Task: estimate the hybrid DFT (HSE06) result for the (11-20) surface of Al2PSb (R3m) (6.2 Å film).
Answer: mean distance to the nearest neighbour 2.456 Å, distance between the film's outermost nuclei 4.971 Å and shortest distance between two atoms 2.316 Å

Q: What does DFT (r2SCAN) give for a (110)-oriented surface of Ta₈Nb₃ (No. 12) (13.3 Å film)?
A: The mean distance to the nearest neighbour is 2.763 Å, the distance between the film's outermost nuclei is 12.33 Å and the shortest distance between two atoms is 2.618 Å.

Q: What does hybrid DFT (HSE06) give for a (010)-oriented surface of CdSnO₃ (cadmium metastannate) (No. 11) (8.1 Å film)?
A: The mean distance to the nearest neighbour is 2.002 Å, the distance between the film's outermost nuclei is 7.176 Å and the shortest distance between two atoms is 1.919 Å.

Task: estimate the DFT (PBEsol) result for a (100)-oriented slab of MgLa₂Ga₂ (about 8 Å thick (on the ordered crystal's own axes), with Al for the outermost Ga).
Answer: mean distance to the nearest neighbour 2.920 Å, height between the outermost atoms 6.106 Å and distance from a replaced site to the nearest atom of the rest of the film 2.737 Å

Task: estimate the DFT (PBEsol) result for a (110)-oriented surface of RhCo₄ (No. 139) (5.4 Å film).
Answer: mean distance to the nearest neighbour 2.412 Å, distance between the film's outermost nuclei 3.761 Å and shortest distance between two atoms 2.352 Å

Q: What does DFT (r2SCAN) give for the (11-20) surface of SrNbO3 (R-3c) (8.5 Å film)?
A: The mean distance to the nearest neighbour is 2.076 Å, the distance between the film's outermost nuclei is 7.645 Å and the shortest distance between two atoms is 1.873 Å.

Task: estimate the hybrid DFT (HSE06) result for the (100) surface of Al2S3 (C2/m) (7.4 Å film).
Answer: mean distance to the nearest neighbour 2.271 Å, distance between the film's outermost nuclei 5.345 Å and shortest distance between two atoms 2.238 Å

Task: estimate the DFT (PBEsol) result for a (001)-oriented slab of LaZn₂In (about 8 Å thick (on the ordered crystal's own axes), with Sn for the outermost In).
Answer: mean distance to the nearest neighbour 2.791 Å, height between the outermost atoms 5.244 Å and distance from a replaced site to the nearest atom of the rest of the film 2.884 Å

Task: estimate the DFT (PBEsol) result for a (001)-oriented surface of MnNi₂ (No. 141) (16.2 Å film).
Answer: mean distance to the nearest neighbour 2.451 Å, distance between the film's outermost nuclei 14.38 Å and shortest distance between two atoms 2.420 Å

Q: What does DFT (r2SCAN) give for the (11-20) surface of Ti3TaIn2 (P-3m1) (9.3 Å film)?
A: The mean distance to the nearest neighbour is 2.783 Å, the distance between the film's outermost nuclei is 7.589 Å and the shortest distance between two atoms is 2.690 Å.

Q: What does DFT (r2SCAN) give for a (110)-oriented surface of TaNiAl₂ (No. 123) (6.0 Å film)?
A: The mean distance to the nearest neighbour is 2.529 Å, the distance between the film's outermost nuclei is 4.141 Å and the shortest distance between two atoms is 2.394 Å.

Q: What does DFT (PBEsol) give for a (001)-oriented surface of Ca₂Ni (No. 63) (7.9 Å film)?
A: The mean distance to the nearest neighbour is 2.604 Å, the distance between the film's outermost nuclei is 6.537 Å and the shortest distance between two atoms is 2.245 Å.

Q: What does DFT (r2SCAN) give for a (001)-oriented surface of ScAu₄ (No. 87) (8.1 Å film)?
A: The mean distance to the nearest neighbour is 2.830 Å, the distance between the film's outermost nuclei is 6.098 Å and the shortest distance between two atoms is 2.816 Å.

Q: What does hybrid DFT (HSE06) give for the (100) surface of Ga2BN2P (Imm2) (8.0 Å film)?
A: The mean distance to the nearest neighbour is 1.738 Å, the distance between the film's outermost nuclei is 7.031 Å and the shortest distance between two atoms is 1.441 Å.

Q: What does DFT (r2SCAN) give for the (001) surface of Cu2RhSe4 (P2/m) (5.7 Å film)?
A: The mean distance to the nearest neighbour is 2.307 Å, the distance between the film's outermost nuclei is 3.384 Å and the shortest distance between two atoms is 2.281 Å.

Q: What does DFT (r2SCAN) give for a (100)-oriented surface of Sr₂Sc₂Bi₂S (No. 139) (12.2 Å film)?
A: The mean distance to the nearest neighbour is 2.793 Å, the distance between the film's outermost nuclei is 10.25 Å and the shortest distance between two atoms is 2.429 Å.

Q: What does hybrid DFT (HSE06) give for a (010)-oriented surface of MgCd₂Hg₂Te₅ (No. 44) (9.2 Å film)?
A: The mean distance to the nearest neighbour is 2.776 Å, the distance between the film's outermost nuclei is 7.469 Å and the shortest distance between two atoms is 2.739 Å.

Q: What does DFT (r2SCAN) give for a (110)-oriented surface of NiGe₂ (nickel digermanide) (No. 225) (10.0 Å film)?
A: The mean distance to the nearest neighbour is 2.410 Å, the distance between the film's outermost nuclei is 8.148 Å and the shortest distance between two atoms is 2.337 Å.

Q: What does DFT (r2SCAN) give for a (001)-oriented surface of TaNb₂Mo₂Si₁₀ (No. 69) (11.4 Å film)?
A: The mean distance to the nearest neighbour is 2.592 Å, the distance between the film's outermost nuclei is 9.162 Å and the shortest distance between two atoms is 2.571 Å.

Task: estimate the DFT (r2SCAN) result for a (100)-oriented surface of Nb₃MoCN₂ (No. 71) (10.9 Å film).
Answer: mean distance to the nearest neighbour 2.113 Å, distance between the film's outermost nuclei 9.147 Å and shortest distance between two atoms 2.006 Å

Q: What does DFT (r2SCAN) give for a (010)-oriented surface of Nb₃WMo₂ (No. 8) (4.8 Å film)?
A: The mean distance to the nearest neighbour is 2.577 Å, the distance between the film's outermost nuclei is 3.066 Å and the shortest distance between two atoms is 2.515 Å.

Q: What does DFT (r2SCAN) give for a (110)-oriented surface of LaTa₂Ru₃ (No. 123) (8.9 Å film)?
A: The mean distance to the nearest neighbour is 2.683 Å, the distance between the film's outermost nuclei is 7.979 Å and the shortest distance between two atoms is 2.513 Å.

Task: estimate the DFT (r2SCAN) result for a (010)-oriented surface of ScTi₂Sb (No. 63) (9.8 Å film).
Answer: mean distance to the nearest neighbour 2.864 Å, distance between the film's outermost nuclei 7.025 Å and shortest distance between two atoms 2.846 Å

Q: What does DFT (r2SCAN) give for a (001)-oriented surface of Mg₂Ni₄C (No. 141) (16.8 Å film)?
A: The mean distance to the nearest neighbour is 2.084 Å, the distance between the film's outermost nuclei is 15.29 Å and the shortest distance between two atoms is 1.816 Å.

Q: What does hybrid DFT (HSE06) give for a (112̄0)-oriented surface of SnGe₄Se₄Te (No. 160) (8.0 Å film)?
A: The mean distance to the nearest neighbour is 2.608 Å, the distance between the film's outermost nuclei is 6.385 Å and the shortest distance between two atoms is 2.492 Å.

Q: What does DFT (PBEsol) give for a (111)-oriented slab of Mn₈N (about 8 Å thick, with Ni for the outermost Mn)?
A: The mean distance to the nearest neighbour is 1.987 Å, the height between the outermost atoms is 6.099 Å and the distance from a replaced site to the nearest atom of the rest of the film is 1.831 Å.

Task: estimate the DFT (r2SCAN) result for the (110) surface of La4YSe5 (I4/mmm) (8.9 Å film).
Answer: mean distance to the nearest neighbour 2.911 Å, distance between the film's outermost nuclei 6.445 Å and shortest distance between two atoms 2.709 Å

Task: estimate the DFT (PBEsol) result for a (100)-oriented surface of CePd₂Si₂ (No. 139) (6.2 Å film).
Answer: mean distance to the nearest neighbour 2.524 Å, distance between the film's outermost nuclei 4.316 Å and shortest distance between two atoms 2.325 Å

Task: estimate the DFT (r2SCAN) result for the (110) surface of TiTaNbIr (F-43m) (8.9 Å film).
Answer: mean distance to the nearest neighbour 2.669 Å, distance between the film's outermost nuclei 7.076 Å and shortest distance between two atoms 2.596 Å

Q: What does DFT (r2SCAN) give for the (111) surface of L12 AgCu3 (Pm-3m) (8.6 Å film)?
A: The mean distance to the nearest neighbour is 2.569 Å, the distance between the film's outermost nuclei is 6.671 Å and the shortest distance between two atoms is 2.548 Å.

Q: What does DFT (r2SCAN) give for the (100) surface of MgSn2Sb2 (Cmc21) (9.5 Å film)?
A: The mean distance to the nearest neighbour is 2.900 Å, the distance between the film's outermost nuclei is 7.168 Å and the shortest distance between two atoms is 2.775 Å.

Q: What does DFT (PBEsol) give for the (10-10) surface of Mg2FeGa3 (P63/mmc) (13.5 Å film)?
A: The mean distance to the nearest neighbour is 2.614 Å, the distance between the film's outermost nuclei is 12.17 Å and the shortest distance between two atoms is 2.500 Å.